MACE-MPA-0 (machine-learned potential) run on VCu6In (space group P4/mmm), on the lattice of VPd6In finished: B_0 = 45 GPa